First-principles data

evGW@r2SCAN predicts that InBrI2 [P-1, No. 2] (pressurized to 4 GPa) has a computed E_g of 2.47 eV.